Relaxed structures from a DFT study of Ir(MeCp)(chd) adsorbed on Ir(211) precovered with 7.7 CO per nm²

They can include metastable forms and reference structures, such as a clean host or a free molecule. Learned potentials proposed many of the starting structures, and made any amorphous part.

A slab (C26H15Ir121O14), relaxed in rev-vdW-DF2 with the first 60 atoms held:
176
Lattice="13.643 0 0 -2.7286 13.3674 0 0 0 30" pbc="T T F"
Ir 6.822 0 6
Ir -0.273 1.337 6
Ir 6.276 2.674 6
Ir -0.819 4.01 6
Ir 5.73 5.347 6
Ir -1.364 6.684 6
Ir 5.184 8.02 6
Ir -1.91 9.357 6
Ir 4.639 10.694 6
Ir -2.456 12.031 6
Ir 2.183 0.446 6.788
Ir 8.732 1.782 6.788
Ir 1.637 3.119 6.788
Ir 8.186 4.456 6.788
Ir 1.091 5.792 6.788
Ir 7.64 7.129 6.788
Ir 0.546 8.466 6.788
Ir 7.094 9.803 6.788
Ir 0 11.139 6.788
Ir 6.549 12.476 6.788
Ir 11.187 0.891 7.575
Ir 4.093 2.228 7.575
Ir 10.642 3.565 7.575
Ir 3.547 4.901 7.575
Ir 10.096 6.238 7.575
Ir 3.002 7.575 7.575
Ir 9.55 8.912 7.575
Ir 2.456 10.248 7.575
Ir 9.004 11.585 7.575
Ir 1.91 12.922 7.575
Ir 0 0 8.363
Ir 6.549 1.337 8.363
Ir -0.546 2.674 8.363
Ir 6.003 4.01 8.363
Ir -1.091 5.347 8.363
Ir 5.457 6.684 8.363
Ir -1.637 8.02 8.363
Ir 4.912 9.357 8.363
Ir -2.183 10.694 8.363
Ir 4.366 12.031 8.363
Ir 9.004 0.446 9.151
Ir 1.91 1.782 9.151
Ir 8.459 3.119 9.151
Ir 1.364 4.456 9.151
Ir 7.913 5.792 9.151
Ir 0.819 7.129 9.151
Ir 7.367 8.466 9.151
Ir 0.273 9.803 9.151
Ir 6.822 11.139 9.151
Ir -0.273 12.476 9.151
Ir 4.366 0.891 9.938
Ir 10.914 2.228 9.938
Ir 3.82 3.565 9.938
Ir 10.369 4.901 9.938
Ir 3.274 6.238 9.938
Ir 9.823 7.575 9.938
Ir 2.729 8.912 9.938
Ir 9.277 10.248 9.938
Ir 2.183 11.585 9.938
Ir 8.732 12.922 9.938
Ir 13.353 1.34 10.713
Ir 6.264 2.666 10.712
Ir -0.818 4.013 10.708
Ir 5.718 5.342 10.715
Ir 12.273 6.684 10.707
Ir 5.173 8.008 10.708
Ir 11.722 9.355 10.702
Ir 4.626 10.685 10.703
Ir 11.169 12.034 10.712
Ir 4.073 13.352 10.699
Ir 2.15 0.45 11.504
Ir 8.719 1.774 11.465
Ir 1.609 3.119 11.507
Ir 8.168 4.45 11.484
Ir 1.074 5.793 11.518
Ir 7.626 7.115 11.51
Ir 0.527 8.469 11.505
Ir 7.075 9.79 11.494
Ir -0.015 11.148 11.489
Ir 6.533 12.457 11.479
Ir 11.178 0.907 12.29
Ir 4.065 2.233 12.287
Ir 10.648 3.559 12.296
Ir 3.533 4.892 12.304
Ir 10.096 6.257 12.29
Ir 2.988 7.574 12.299
Ir 9.53 8.906 12.299
Ir 2.434 10.231 12.297
Ir 8.987 11.567 12.294
Ir 1.922 12.934 12.295
Ir 12.541 5.345 13.035
Ir 11.986 8.03 13.045
Ir 4.877 9.343 13.024
Ir 11.433 10.694 13.048
Ir 4.348 12.037 13.046
Ir 6.542 1.321 13.105
Ir 13.078 2.67 13.071
Ir 6.014 3.996 13.107
Ir 5.435 6.655 13.051
Ir -2.71 13.346 13.224
Ir 8.957 0.442 13.785
Ir 8.448 3.116 13.769
Ir -0.221 12.518 13.793
Ir 6.709 11.103 13.948
Ir 1.891 1.768 14.01
Ir 1.325 4.461 13.954
Ir 7.876 5.757 13.964
Ir 0.746 7.146 13.962
Ir 7.274 8.419 13.974
Ir 0.169 9.838 13.982
Ir 3.915 3.535 14.608
Ir 10.463 4.918 14.577
Ir 3.305 6.258 14.602
Ir 9.859 7.593 14.602
Ir 2.775 8.933 14.6
Ir 9.234 10.227 14.598
Ir 2.161 11.595 14.602
Ir 8.616 12.918 14.558
Ir 4.433 0.934 14.666
Ir 10.778 2.262 14.668
C 10.521 12.831 15.2
Ir 6.561 2.567 15.449
C -0.654 9.95 15.641
C 6.017 10.864 15.638
C 1.165 1.768 15.701
C 6.613 8.172 15.681
C 0.966 4.502 15.767
C 7.648 5.588 15.785
C 0.339 7.276 15.766
C 8.66 0.271 15.868
H 5.149 12.904 16.058
C 11.31 5.16 16.199
O -2.48 12.62 16.172
C 7.354 13.305 16.302
C 8.313 1.619 16.428
C 3.433 6.167 16.445
C 10.048 7.716 16.449
C 3.097 8.999 16.433
C 9.184 10.463 16.439
C 1.806 11.517 16.42
C 10.674 1.235 16.637
C 3.991 1.417 16.739
C 9.671 2.264 16.675
C 3.882 2.918 16.68
O -1.161 10.031 16.675
O 5.62 10.724 16.716
O 0.706 1.818 16.763
H 5.194 4.705 16.777
O 6.212 8 16.751
H 3.013 0.945 16.886
C 5.158 3.622 16.866
O 0.84 4.549 16.916
O 7.57 5.593 16.944
O 0.154 7.397 16.9
H 7.513 12.478 17.005
H 2.997 3.382 17.138
H 5.694 0.142 17.25
H 11.613 1.313 17.193
O 11.886 5.352 17.187
H 7.901 1.44 17.436
H 9.316 4.263 17.518
O 1.48 11.383 17.524
C 6.223 2.987 17.564
O 3.486 6.106 17.604
O 10.173 7.771 17.599
O 3.315 9.047 17.568
O 9.124 10.643 17.583
C 4.995 0.825 17.756
C 9.776 3.301 17.759
H 7.028 3.64 17.907
H 10.813 3.467 18.065
H 4.44 0.215 18.483
C 5.824 1.871 18.487
H 9.243 2.893 18.638
H 6.694 1.398 18.968
H 5.235 2.327 19.305

A slab (C26H15Ir121O14), relaxed in rev-vdW-DF2 with the first 60 atoms held:
176
Lattice="13.643 0 0 -2.7286 13.3674 0 0 0 30" pbc="T T F"
Ir 6.822 0 6
Ir -0.273 1.337 6
Ir 6.276 2.674 6
Ir -0.819 4.01 6
Ir 5.73 5.347 6
Ir -1.364 6.684 6
Ir 5.184 8.02 6
Ir -1.91 9.357 6
Ir 4.639 10.694 6
Ir -2.456 12.031 6
Ir 2.183 0.446 6.788
Ir 8.732 1.782 6.788
Ir 1.637 3.119 6.788
Ir 8.186 4.456 6.788
Ir 1.091 5.792 6.788
Ir 7.64 7.129 6.788
Ir 0.546 8.466 6.788
Ir 7.094 9.803 6.788
Ir 0 11.139 6.788
Ir 6.549 12.476 6.788
Ir 11.187 0.891 7.575
Ir 4.093 2.228 7.575
Ir 10.642 3.565 7.575
Ir 3.547 4.901 7.575
Ir 10.096 6.238 7.575
Ir 3.002 7.575 7.575
Ir 9.55 8.912 7.575
Ir 2.456 10.248 7.575
Ir 9.004 11.585 7.575
Ir 1.91 12.922 7.575
Ir 0 0 8.363
Ir 6.549 1.337 8.363
Ir -0.546 2.674 8.363
Ir 6.003 4.01 8.363
Ir -1.091 5.347 8.363
Ir 5.457 6.684 8.363
Ir -1.637 8.02 8.363
Ir 4.912 9.357 8.363
Ir -2.183 10.694 8.363
Ir 4.366 12.031 8.363
Ir 9.004 0.446 9.151
Ir 1.91 1.782 9.151
Ir 8.459 3.119 9.151
Ir 1.364 4.456 9.151
Ir 7.913 5.792 9.151
Ir 0.819 7.129 9.151
Ir 7.367 8.466 9.151
Ir 0.273 9.803 9.151
Ir 6.822 11.139 9.151
Ir -0.273 12.476 9.151
Ir 4.366 0.891 9.938
Ir 10.914 2.228 9.938
Ir 3.82 3.565 9.938
Ir 10.369 4.901 9.938
Ir 3.274 6.238 9.938
Ir 9.823 7.575 9.938
Ir 2.729 8.912 9.938
Ir 9.277 10.248 9.938
Ir 2.183 11.585 9.938
Ir 8.732 12.922 9.938
Ir 13.358 1.332 10.712
Ir 6.261 2.663 10.71
Ir -0.817 4.011 10.703
Ir 5.719 5.341 10.712
Ir 12.276 6.686 10.699
Ir 5.171 8.009 10.707
Ir 11.726 9.361 10.707
Ir 4.626 10.688 10.703
Ir 11.178 12.031 10.714
Ir 4.082 13.354 10.7
Ir 2.168 0.438 11.507
Ir 8.714 1.77 11.473
Ir 1.616 3.116 11.5
Ir 8.165 4.45 11.479
Ir 1.068 5.789 11.515
Ir 7.624 7.122 11.511
Ir 0.525 8.46 11.511
Ir 7.078 9.794 11.498
Ir -0.019 11.146 11.519
Ir 6.531 12.458 11.483
Ir 11.186 0.887 12.29
Ir 4.056 2.218 12.292
Ir 10.65 3.555 12.272
Ir 3.524 4.889 12.302
Ir 10.096 6.253 12.252
Ir 2.986 7.568 12.294
Ir 9.535 8.917 12.279
Ir 2.434 10.228 12.298
Ir 8.985 11.589 12.304
Ir 1.911 12.93 12.319
Ir 12.521 5.347 13.043
Ir 11.983 8.021 13.038
Ir 4.881 9.349 13.026
Ir 11.43 10.697 13.047
Ir 6.549 1.318 13.116
Ir 13.061 2.665 13.055
Ir 6.01 3.999 13.098
Ir 5.43 6.654 13.051
Ir 4.348 12.039 13.052
Ir 10.88 13.363 13.062
Ir 8.985 0.45 13.796
Ir 8.455 3.139 13.77
Ir 7.273 8.441 13.934
Ir 1.856 1.771 13.968
Ir 1.304 4.439 13.964
Ir 7.847 5.78 13.959
Ir 0.755 7.124 13.966
Ir 0.198 9.788 13.966
Ir 6.709 11.107 13.953
Ir -0.292 12.49 13.968
Ir 10.352 4.942 14.528
Ir 10.817 2.298 14.606
Ir 3.896 3.534 14.599
Ir 3.289 6.232 14.598
Ir 2.798 8.922 14.599
Ir 2.209 11.581 14.607
Ir 8.638 12.901 14.622
Ir 4.452 0.957 14.667
Ir 9.885 7.606 14.651
Ir 9.333 10.263 14.684
Ir 6.554 2.604 15.444
C 0.982 1.585 15.585
C 6.01 10.922 15.648
C 0.582 4.324 15.663
C 6.651 8.241 15.668
C -0.556 9.623 15.652
C 7.573 5.625 15.776
C 0.505 7.1 15.805
C -0.7 12.376 15.769
C 8.671 0.378 15.888
C 10.846 6.336 15.927
C 9.598 11.708 16.037
H 5.141 13.04 16.112
C 9.659 8.918 16.189
C 10.075 0.008 16.328
C 8.393 1.761 16.413
C 3.31 6.029 16.436
C 3.212 8.837 16.413
C 9.793 2.378 16.548
C 2.129 11.41 16.451
C 10.745 1.285 16.591
O 0.451 1.457 16.606
C 3.945 1.471 16.72
C 3.861 2.966 16.674
O 0.142 4.256 16.731
O 6.271 8.098 16.749
O -1.022 9.518 16.702
O 5.588 10.818 16.721
H 5.197 4.732 16.802
H 2.953 1.046 16.875
C 5.145 3.65 16.879
O 7.477 5.632 16.934
O -0.87 12.33 16.911
O 11.37 6.367 16.983
O 0.454 7.105 16.958
H 2.972 3.432 17.123
O 9.975 11.92 17.134
H 7.463 12.573 17.064
H 5.636 0.174 17.17
H 11.681 1.341 17.15
H 9.443 4.426 17.205
O 9.628 8.891 17.366
H 8.035 1.654 17.453
C 10.012 3.534 17.482
O 3.49 8.809 17.535
C 6.202 2.987 17.562
H 11.073 3.805 17.551
O 3.268 5.901 17.59
O 2.001 11.24 17.591
C 4.945 0.837 17.709
H 7.011 3.628 17.923
H 4.392 0.2 18.414
C 5.803 1.848 18.458
H 9.674 3.237 18.494
H 6.678 1.345 18.9
H 5.241 2.285 19.305

A slab (C26H15Ir121O14), relaxed in rev-vdW-DF2 with the first 60 atoms held:
176
Lattice="13.643 0 0 -2.7286 13.3674 0 0 0 30" pbc="T T F"
Ir 6.822 0 6
Ir -0.273 1.337 6
Ir 6.276 2.674 6
Ir -0.819 4.01 6
Ir 5.73 5.347 6
Ir -1.364 6.684 6
Ir 5.184 8.02 6
Ir -1.91 9.357 6
Ir 4.639 10.694 6
Ir -2.456 12.031 6
Ir 2.183 0.446 6.788
Ir 8.732 1.782 6.788
Ir 1.637 3.119 6.788
Ir 8.186 4.456 6.788
Ir 1.091 5.792 6.788
Ir 7.64 7.129 6.788
Ir 0.546 8.466 6.788
Ir 7.094 9.803 6.788
Ir 0 11.139 6.788
Ir 6.549 12.476 6.788
Ir 11.187 0.891 7.575
Ir 4.093 2.228 7.575
Ir 10.642 3.565 7.575
Ir 3.547 4.901 7.575
Ir 10.096 6.238 7.575
Ir 3.002 7.575 7.575
Ir 9.55 8.912 7.575
Ir 2.456 10.248 7.575
Ir 9.004 11.585 7.575
Ir 1.91 12.922 7.575
Ir 0 0 8.363
Ir 6.549 1.337 8.363
Ir -0.546 2.674 8.363
Ir 6.003 4.01 8.363
Ir -1.091 5.347 8.363
Ir 5.457 6.684 8.363
Ir -1.637 8.02 8.363
Ir 4.912 9.357 8.363
Ir -2.183 10.694 8.363
Ir 4.366 12.031 8.363
Ir 9.004 0.446 9.151
Ir 1.91 1.782 9.151
Ir 8.459 3.119 9.151
Ir 1.364 4.456 9.151
Ir 7.913 5.792 9.151
Ir 0.819 7.129 9.151
Ir 7.367 8.466 9.151
Ir 0.273 9.803 9.151
Ir 6.822 11.139 9.151
Ir -0.273 12.476 9.151
Ir 4.366 0.891 9.938
Ir 10.914 2.228 9.938
Ir 3.82 3.565 9.938
Ir 10.369 4.901 9.938
Ir 3.274 6.238 9.938
Ir 9.823 7.575 9.938
Ir 2.729 8.912 9.938
Ir 9.277 10.248 9.938
Ir 2.183 11.585 9.938
Ir 8.732 12.922 9.938
Ir 13.348 1.334 10.705
Ir 6.251 2.671 10.716
Ir 12.801 4.01 10.713
Ir 5.717 5.345 10.714
Ir 12.266 6.683 10.71
Ir 5.16 8.017 10.717
Ir 11.712 9.35 10.712
Ir 4.625 10.691 10.712
Ir 11.171 12.025 10.704
Ir 4.068 13.362 10.716
Ir 2.163 0.444 11.469
Ir 8.714 1.777 11.472
Ir 1.615 3.131 11.485
Ir 8.165 4.463 11.486
Ir 1.075 5.785 11.489
Ir 7.62 7.121 11.49
Ir 0.527 8.472 11.496
Ir 7.075 9.805 11.494
Ir -0.019 11.123 11.474
Ir 6.533 12.462 11.482
Ir 11.196 0.873 12.293
Ir 4.102 2.234 12.299
Ir 10.638 3.567 12.29
Ir 3.543 4.894 12.301
Ir 10.09 6.231 12.299
Ir 2.999 7.577 12.3
Ir 9.547 8.897 12.294
Ir 2.452 10.247 12.299
Ir 8.997 11.574 12.295
Ir 1.914 12.916 12.294
Ir 6.556 1.338 13.119
Ir 13.096 2.664 13.068
Ir 6 3.987 13.085
Ir 12.54 5.354 13.084
Ir 5.451 6.695 13.077
Ir 12.002 8.009 13.073
Ir 4.905 9.347 13.088
Ir 11.443 10.701 13.077
Ir 4.358 12.05 13.076
Ir -2.717 13.365 13.09
Ir 8.977 0.459 13.783
Ir 1.871 1.765 13.763
Ir 8.436 3.082 13.782
Ir 0.785 7.123 13.778
Ir 7.337 8.456 13.778
Ir -0.322 12.478 13.759
Ir 1.278 4.448 13.995
Ir 7.829 5.774 13.992
Ir 0.176 9.791 13.99
Ir 6.728 11.14 13.996
Ir 4.227 0.857 14.63
Ir 10.914 2.215 14.586
Ir 3.803 3.55 14.599
Ir 10.335 4.869 14.595
Ir 3.3 6.249 14.595
Ir 9.85 7.579 14.594
Ir 2.67 8.892 14.61
Ir 9.212 10.215 14.609
Ir 2.198 11.595 14.586
Ir 8.793 12.935 14.596
C 7.287 5.643 15.746
C -0.442 9.838 15.732
C 6.121 11.099 15.737
C 0.735 4.406 15.76
C 9.697 12.845 16.217
C 11.504 2.193 16.344
C 3.65 0.676 16.382
C 3.976 3.522 16.446
C 10.343 4.781 16.447
C 3.809 6.376 16.377
C 10.408 7.616 16.367
C 2.604 11.727 16.392
C 2.511 8.877 16.462
C 9.027 10.104 16.454
O -0.809 9.891 16.826
O 5.768 11.071 16.839
O 0.42 4.398 16.872
O 6.986 5.544 16.86
H 6.548 2.626 16.959
H 9.17 2.034 17.148
O 10.346 12.836 17.178
O 3.209 0.543 17.446
O 11.922 2.216 17.426
O 4.187 6.481 17.467
O 10.812 7.663 17.452
O 2.886 11.813 17.513
O 4.098 3.508 17.601
O 10.328 4.717 17.605
O 2.367 8.857 17.611
O 8.864 10.051 17.6
C 6.988 1.935 17.673
C 8.386 1.616 17.772
C 6.288 1.151 18.647
H 7.296 12.482 18.62
C 8.566 0.663 18.837
H 5.218 1.158 18.827
H 10.702 0.683 19.116
H 8.559 5.794 19.106
C 9.846 0.008 19.242
C 7.259 0.375 19.361
H 6.225 4.975 19.398
Ir 7.695 2.55 19.669
C 7.036 4.597 20.025
H 10.316 4.699 20.142
C 8.271 5.471 20.116
H 4.317 13.045 20.167
H 7.08 13.046 20.289
H 8.005 6.39 20.67
C 9.44 4.731 20.803
C 6.665 3.748 21.117
C 9.047 3.316 21.183
H 5.628 3.514 21.365
H 9.866 2.665 21.506
C 7.755 3.052 21.747
H 9.756 5.263 21.719
H 7.572 2.28 22.497
